Computed values

With PBEsol Born charges, we obtain for the cell's unreacted Si-H bonds (8, held in place) around the step SiH2Cl2(g) → SiHCl2* + H* (at two bonded surface atoms (bare Ge and bare Ge)) on otherwise H-covered Si(110) (1.3 nm² cell) (remark: not checked against measurements; rough, from few k-points) a total integrated IR intensity of their stretching bands before the step (out-of-plane polarization) of 58 km/mol.
Calculations on the cell's unreacted O-H bonds (3, held in place) around the step O-H* + O-Hf(NEtMe)3* → (O)2Hf(NEtMe)2* + HNEtMe (earlier: Hf(NEtMe)4 binds at O-H and loses NEtMe as HNEtMe) on SiO2 (amorphous, surface OH: 4.1 nm⁻²) (A_cell = 1.5 nm²) with PBEsol Born charges (remark: not checked against measurements; one small patch, and a learned potential made the glass; the product may have lower forms; rough, from few k-points) yield a combined infrared band strength of their stretches following the step, for polarisation normal to the surface of 27 km/mol.